Mo3Ru5 [Pmm2], -3% biaxial strain in the (001) plane
functional: DFT (r2SCAN)
d_max from Mo to its first coordination shell: 2.807 angstrom
ε_zz (z normal to the (001) plane): 2.871 %

Pt₂Si [Pnma, no. 62]
functional: DFT (PBEsol)
ΔE_f: -0.66 eV atom⁻¹
lab value: Pt2Si (I4/mmm): formation enthalpy -213.4 kJ/mol

Zn₄GeSiO₈ [P3m1, no. 156]
functional: AM05
directionally averaged hole effective mass (harmonic mean): 1.345 m₀

AlGa₅Se₆, 2D sheet, isotropic in-plane strain of +1.5%
functional: DFT (r2SCAN)
remark: doubtful
VBM depth below vacuum: 5.97 eV

GaTe [F4̄3m, no. 216]
functional: DFT (r2SCAN)
density of states N(E) averaged over approximately E_F ± 0.2 eV: 0.846 states/eV per atom
⟨v_F⟩: 4.279 10⁵ m/s

WTeS₆ [P4/mmm, no. 123]
functional: PET-MAD-S 1.6 (machine-learned potential)
K_0: 53 GPa

ordered W₀.₂₅Mo₀.₇₅C [Imm2, no. 44], shear strain of +1.5% between the [001] and [010] directions
functional: PET-MAD-S 1.6 (machine-learned potential)
energy relative to the unstrained structure: 0.908 meV atom⁻¹
shear component of the stress tensor: 2.099 GPa

CdI2-type HfSe₂
functional: DFT-LDA
lowest Γ-point phonon frequency excluding acoustic modes (imaginary reported as negative): 102.3 cm⁻¹

Sr4Mn2V2O9 [Fmmm]
functional: PBE+U
magnetic moment per atom: 0.35 Bohr magnetons per atom

LuY₂Ni₃Sb₃ [P3m1, no. 156], -2% [112̄0] uniaxial strain
functional: DFT (r2SCAN)
theoretical energy band gap: 0.23 eV

PbSi₅ [P2/m, no. 10]
functional: PET-OMAD-S (machine-learned potential)
lowest Γ-point phonon frequency excluding acoustic modes (imaginary reported as negative): 33.47 cm⁻¹

PbRuO₃ [Pm3̄m, no. 221], pressurized to 5 GPa
functional: hybrid DFT (HSE06)
magnetic moment per atom: 0.40 Bohr magnetons per atom

SiS₂ [P4₂/mnm, no. 136]
functional: DFT-LDA
theoretical energy band gap: 0.00 eV

rhombohedral InSe
functional: vdW-DF-cx
G_VRH: 14.62 GPa
isotropic Young's modulus in the Voigt–Reuss–Hill (VRH) scheme: 37.32 GPa
elastic constant C11: 62.68 GPa
elastic constant C12: 20.40 GPa
elastic constant C13: 15.14 GPa

HfZrNi₂Si₄ [Pm, no. 6]
functional: DFT (PBEsol)
density of states N(E) averaged over approximately E_F ± 0.2 eV: 0.269 states/eV per atom

Li₄CrMnO₆ [C2/c, no. 15]
functional: DFT (r2SCAN)
magnetic moment per atom: 0.42 Bohr magnetons per atom

CaGa2 [P63/mmc], at 2 GPa
functional: DFT (PBEsol)
average volume per atom: 19.7 Å³ per atom

ordered AlAs₀.₅Sb₀.₅ [P4̄m2, no. 115]
functional: vdW-DF-cx
K_0: 59 GPa

Ge₂HfZrO₆ [P4/mmm, no. 123]
functional: HSE06@PBE
theoretical smallest direct gap: 2.814 eV

Ag₂GaVTe₄ [I4̄, no. 82], +2% [001] uniaxial strain
functional: DFT-LDA
strain averaged over the two transverse directions: -0.852 %

Pb₅C₄Ge [P3m1, no. 156], pressurized to 2 GPa
functional: DFT (r2SCAN)
change in cell volume: -2.511 %

cubic double perovskite Ba₂BiTaO₆
functional: DFT (PBE)
average volume per atom: 16.3 Å³ per atom

HfNbTi₂O₈ [C222, no. 21]
functional: TPSS
magnetic moment per atom: 0.06 Bohr magnetons per atom

SnSi₂Ge₃ [Cc, no. 9], under biaxial strain of +0.75% in the (001) plane
functional: DFT (PBE)
average volume per atom: 24.5 Å³ per atom